DFT results

Compound; Symmetry; System; Functional; Surface energy [J/m²]
tetragonal Mn2NbSb; I4/mmm; (1 0 3) slab; r²SCAN; 1.15
monoclinic Li3YMn2Zr2N6; Cm; (0 0 1) slab; r²SCAN; 0.93
tetragonal Fe5SiB2; I4/mcm; (1 1 1) slab; PBEsol; 2.89
monoclinic Ca2TaWO6; P21/c; (1 0 0) slab; r²SCAN; 1.43